Simulation summary

- Mg2Zn2S2SeTe (Pm), 1 + 1 superlattice: PW91 calculated VBM–CBM gap 1.0 eV
- ordered In₀.₅Ga₀.₅S₀.₂₅Se₀.₇₅ (P3m1): LDA calculated VBM–CBM gap 0.3 eV
- InGaAl2P4 (Pm), 1 + 1 superlattice: GW (G₀W₀@PBE) calculated VBM–CBM gap 2.1 eV
- silicon ditelluride (SiTe₂), 2D form, two layers, turned 180°, Te over Te: PBE+D3(BJ) calculated VBM–CBM gap 0.0 eV
- SnFe₃Mn₃Ge (P6̄m2), 1 + 1 superlattice: PBE calculated VBM–CBM gap 0.0 eV
- SnZrHf₂H₈ (R3̄m), 1 + 1 superlattice: LDA calculated VBM–CBM gap 0.0 eV
- NbMoSSeTe2 (P3m1), 2 + 2 superlattice: rev-vdW-DF2 calculated VBM–CBM gap 0.0 eV
- YGaSc4N6 (P2/m), 1 + 1 superlattice: HSE06 calculated VBM–CBM gap 1.4 eV
- In₂NaSr (Fm3̄m): r²SCAN+SOC calculated VBM–CBM gap 0.0 eV
- ordered Zn₀.₅Cd₀.₅Te (P3m1), 3 + 3 superlattice: PBEsol calculated VBM–CBM gap 0.6 eV
- TlYAuAgO₄ (P3m1), 1 + 1 superlattice: AM05 calculated VBM–CBM gap 0.0 eV
- BiSbSe₃, 2D form: rev-vdW-DF2 calculated VBM–CBM gap 0.7 eV
- PtPdAs₄ (P1̄), 1 + 1 superlattice: GW (G₀W₀@PBE) (remark: doubtful: the k-points may have missed a band edge, or a crossing of bands) calculated VBM–CBM gap 0.7 eV
- InAlNSb (P3m1): PBEsol calculated VBM–CBM gap 0.0 eV
- PbHgSe2 (P3m1): TASK calculated VBM–CBM gap 1.2 eV
- ordered In₀.₂₅Ga₀.₂₅Al₀.₅N (Pm), 1 + 1 superlattice: HSE06 calculated VBM–CBM gap 3.1 eV
- ordered NaAgTe₀.₅Se₀.₅ (P4/nmm), 2 + 2 superlattice: HSE06 calculated VBM–CBM gap 1.0 eV
- VMoS₂Se₂ (P3m1): LDA (VWN) calculated VBM–CBM gap 0.0 eV
- CuAu-ordered In₀.₅Ga₀.₅P (P4̄m2): PBEsol calculated VBM–CBM gap 0.9 eV; vs measured: In0.5Ga0.5P (alloy, F-43m): band gap 1.9 eV (298 K, direct, disordered, lattice-matched to GaAs, spectroscopic ellipsometry)
- potassium hexachlorotellurate (K₂TeCl₆) (Fm3̄m): GW (G₀W₀@PBE) calculated VBM–CBM gap 3.6 eV
- SnS2, sheet, two layers, turned 180°, S over Sn: HSE06@PBE calculated VBM–CBM gap 2.2 eV
- tungsten disulfide (WS₂), 2D form, two layers, turned 180°, S over S: PBEsol0 calculated VBM–CBM gap 2.9 eV
- CoCu (P-3m1): LDA calculated VBM–CBM gap 0.0 eV
- In2SeS, sheet, two layers, parallel, Se over a hollow: r²SCAN+D4 calculated VBM–CBM gap 1.6 eV
- ordered BeBr₁.₅Cl₀.₅ (Cm): GW (G₀W₀@PBEsol) calculated VBM–CBM gap 7.8 eV
- Ni₂PdCo (P2/m): PW91 calculated VBM–CBM gap 0.0 eV
- Ni₆MoSn (Pmm2), 1 + 1 superlattice: PBEsol calculated VBM–CBM gap 0.0 eV
- titanium diselenide (TiSe₂), 2D form, two layers, parallel, Se over Ti: HSE06 calculated VBM–CBM gap 1.1 eV